crystal	space group	theory	r2SCAN superconducting transition temperature from isotropic Eliashberg theory [K]
TlLi	Pm-3m	isotropic Eliashberg theory in r²SCAN	2.9
Rh8MgY2Li	P-4m2	isotropic Eliashberg theory in r²SCAN	7.9
BiPb3Ni4Zr4	P-43m	isotropic Eliashberg theory in r²SCAN	0.0
PtTc3Zr4	Im-3m	isotropic Eliashberg theory in r²SCAN	0.0